Calculated properties

Task: estimate the GGA-PBEsol result for PdCo₃GeSi₃ (space group R3).
Answer: ΔEf -0.51 eV/atom

As measured, BaTiO3 (P4mm) has a band gap of 3.3 eV (n-type).
Task: estimate the HSEsol result for tetragonal BTO (space group P4mm) (-0.75% biaxial strain in the (100) plane).
Answer: calculated electronic band gap 3.26 eV

Experimentally, CsMnF3 (Pm-3m) has a = 4.328 Å (cubic perovskite (CsMnF3 II), high-pressure phase quenched to ambient conditions).
Q: What does GGA-PBEsol give for cubic perovskite cesium manganese fluoride (remark: not the ground state)?
A: The density is 5.126 g/cm^3, the nearest-neighbor distance averaged over all atoms is 2.326 Å, the a is 4.297 Å and the average nearest-neighbor distance at the 6-coordinate Mn site is 2.148 Å.

As measured, CdS (phase not stated) has a band gap of 2.4 eV (bulk macrocrystals).
Q: What does GW (G0W0@PBE) give for NaCl-type cadmium sulphide (started as rocksalt)?
A: The calculated electronic band gap is 0.91 eV.

Task: estimate the GGA-PBE result for CaNb2O6 (space group P42/mnm).
Answer: directionally averaged hole effective mass (harmonic mean) 2.451 m_0

Q: What does r2SCAN+D4 give for Zn₂NI (space group P3m1)?
A: The cell volume per atom is 19.6 Å3/atom.

Task: estimate the MS2 result for a 2D sheet of MoZrSe₂Te₂.
Answer: magnetic moment 0.23 Bohr magnetons per atom

Task: estimate the GGA-PBEsol result for EuVO2S (space group P4/mmm).
Answer: magnetic moment 1.45 Bohr magnetons per atom